crystal	space group	system	theory	remark	result	experiment
CoGe<sub>2</sub>	I4/mmm, No. 139	-	DFT (r2SCAN)	doubtful: it includes the strain energy of another functional's geometry	ΔE relative to Cmce 396.2 meV/atom	-
AuFeOS	R3m, No. 160	(0001) plane strained biaxially by +2.4%, remaining dimensions unchanged	rev-vdW-DF2	-	mean nearest-neighbor separation 2.264 angstrom; shortest Fe nearest-neighbour distance 1.940 angstrom; longest Fe bond length in the first coordination shell 1.940 angstrom	-
CsCl-type RuAl	-	-	DFT (PBEsol)	-	DOS near E<sub>F</sub> (about ±0.2 eV) 0.821 states/eV per atom; mean Fermi speed 5.400 10⁵ m/s	-
YSi	Fm-3m, No. 225	-	DFT (r2SCAN)	-	DOS near E<sub>F</sub> (about ±0.2 eV) 0.836 states/eV per atom; mean Fermi speed 5.841 10⁵ m/s	-
CaHgCl<sub>4</sub>	-	atomically thin sheet	HSEsol	-	calculated electronic band gap 3.93 eV	-
ZrSnS<sub>4</sub>	P2/m, No. 10	-2% [001] uniaxial strain	PBE+D3(BJ)	-	lattice constant a 5.792 angstrom; b-axis lattice constant 3.655 angstrom; lattice constant c 6.283 angstrom; density 4.226 g/cm^3; mean nearest-neighbor separation 2.558 angstrom; shortest S nearest-neighbour distance 2.556 angstrom	-
CaTiB4C4	P4/m	-	LAK	-	DOS near E<sub>F</sub> (about ±0.2 eV) 0.126 states/eV per atom	-
4H-SiC	-	P63mc before relaxation	DFT (r2SCAN)	-	ΔE relative to R3m 0.12 meV/atom	-
TaC	P-62m, No. 189	with the lattice vectors of TaN	PW91	-	calculated electronic band gap 0.00 eV	-
LiAgCl<sub>2</sub>	R-3m, No. 166	+1.6% [1-100] uniaxial strain	DFT (PBEsol)	-	strain energy 0.377 meV/atom; uniaxial tensile stress (negative in compression) 0.455 GPa	-
zinc-blende BP	F-43m, No. 216	-	PET-OMat-S+D3(BJ) (machine-learned potential)	-	bulk modulus B<sub>0</sub> 160 GPa	bulk modulus = 172 GPa
Li<sub>2</sub>PbTa<sub>2</sub>O<sub>7</sub>	I4/mmm, No. 139	-	DFT (r2SCAN)	-	CBM effective mass 0.48 m_e	-
Hf<sub>3</sub>Ru<sub>3</sub>As<sub>2</sub>P	P-6, No. 174	-	DFT (PBE)	-	DOS near E<sub>F</sub> (about ±0.2 eV) 0.550 states/eV per atom	-
In<sub>2</sub>TeS	Ima2, No. 46	+2% [100] uniaxial strain	DFT (PBEsol)	-	volume per atom 27.8 Å3/atom	-
Mg<sub>3</sub>Zn<sub>5</sub>O<sub>8</sub>	Pm, No. 6	-1% [001] uniaxial strain	DFT (PBE)	-	hole effective mass (harmonic mean over directions) 0.812 m_e	-
BiRuAl2O6	R3	-	SevenNet-0 (machine-learned potential)	without LO-TO splitting	highest optical phonon frequency at Γ 635 1/cm	-